Calculated properties

Compound	System	Theory	Remark	Result
restructured C54 TiSi2(001) with 15.3 Br nm⁻² adsorbed on the initially bare surface	1.57 nm² supercell	r2SCAN+rVV10	a lower structure may exist; a rebuilt layer, which a real surface needn't reach; r2SCAN+rVV10's magnetism here may be an artefact	mean Bader charge before the modification (lifted surface Si bonded to 2 Br of the added atoms) -0.78 e; mean Bader charge after the modification (lifted surface Si bonded to 2 Br of the added atoms) 1.25 e; mean length of the intact back bonds to Si before the modification (lifted surface Si bonded to 2 Br of the added atoms) 2.368 Å; mean length of the intact back bonds to Si after the modification (lifted surface Si bonded to 2 Br of the added atoms) 2.383 Å
diamond(100)-(2×1), with one H on each dimer atom, after replacing 11.9 H per nm² by Cl	1.01 nm² cell	r2SCAN+rVV10	-	mean Bader charge before the modification (surface C bonded to 1 Cl of the added atoms) 0.01 e; mean Bader charge after the modification (surface C bonded to 1 Cl of the added atoms) 0.13 e; mean length of the intact back bonds to C before the modification (surface C bonded to 1 Cl of the added atoms) 1.566 Å; mean length of the intact back bonds to C after the modification (surface C bonded to 1 Cl of the added atoms) 1.574 Å
fluorinated TiO2 anatase (101) carrying 5.2 atop and 5.2 bridging F per square nanometre, after each of 5.2 O per square nanometre was replaced by 2 F	1.16 nm² supercell	r2SCAN+rVV10	a rebuilt layer, which a real surface needn't reach	mean Bader charge before the modification (surface Ti bonded to 1 F of the added atoms) 2.37 e; mean Bader charge after the modification (surface Ti bonded to 1 F of the added atoms) 2.38 e; mean length of the intact back bonds to O before the modification (surface Ti bonded to 1 F of the added atoms) 1.941 Å; mean length of the intact back bonds to O after the modification (surface Ti bonded to 1 F of the added atoms) 1.938 Å
clean Rh(100) surface after uptake of 0.9 N atoms/nm²	1.15 nm² supercell	r2SCAN+rVV10	its electronic state is in doubt	mean Bader charge before the modification (surface Rh bonded to 1 N of the added atoms) -0.04 e; mean Bader charge after the modification (surface Rh bonded to 1 N of the added atoms) 0.17 e; mean length of the intact back bonds to Rh before the modification (surface Rh bonded to 1 N of the added atoms) 2.650 Å; mean length of the intact back bonds to Rh after the modification (surface Rh bonded to 1 N of the added atoms) 2.684 Å
amorphous Si2N2O (1.7 NH2, 3.4 OH, 3.4 NH per nm²) with 0.8 HF per nm² adsorbed	1.18 nm² supercell	r2SCAN+rVV10	a rebuilt layer, which a real surface needn't reach; one patch of a glass that a learned potential made; the starting surface has a lower form	mean Bader charge before the modification (surface N bonded to 1 H of the added atoms) -2.37 e; mean Bader charge after the modification (surface N bonded to 1 H of the added atoms) -2.03 e; mean length of the intact back bonds to Si before the modification (surface N bonded to 1 H of the added atoms) 1.753 Å; mean length of the intact back bonds to Si after the modification (surface N bonded to 1 H of the added atoms) 1.695 Å
Si(111):F (one F atop each top-layer Si atom) at an added F coverage of 6.9 per nm²	1.15 nm² supercell	r2SCAN+rVV10	a rebuilt layer, which a real surface needn't reach	mean Bader charge before the modification (surface Si bonded to 1 F of the added atoms) 0.29 e; mean Bader charge after the modification (surface Si bonded to 1 F of the added atoms) 0.98 e; mean length of the intact back bonds to Si before the modification (surface Si bonded to 1 F of the added atoms) 2.347 Å; mean length of the intact back bonds to Si after the modification (surface Si bonded to 1 F of the added atoms) 2.358 Å
InP(110) + 2.7 Cl/nm² (adsorbed on the bare surface)	1.47 nm² supercell	r2SCAN+rVV10	a rebuilt layer, which a real surface needn't reach	mean Bader charge before the modification (surface In bonded to 1 Cl of the added atoms) 0.90 e; mean Bader charge after the modification (surface In bonded to 1 Cl of the added atoms) 1.05 e; mean length of the intact back bonds to P before the modification (surface In bonded to 1 Cl of the added atoms) 2.538 Å; mean length of the intact back bonds to P after the modification (surface In bonded to 1 Cl of the added atoms) 2.531 Å
initially bare hexagonal La2O3(0001), after replacing 1.7 O per nm² by 2 Br each	1.20 nm² cell	r2SCAN+rVV10	-	mean Bader charge before the modification (surface La bonded to 1 Br of the added atoms) 2.09 e; mean Bader charge after the modification (surface La bonded to 1 Br of the added atoms) 2.06 e; mean length of the intact back bonds to O before the modification (surface La bonded to 1 Br of the added atoms) 2.548 Å; mean length of the intact back bonds to O after the modification (surface La bonded to 1 Br of the added atoms) 2.553 Å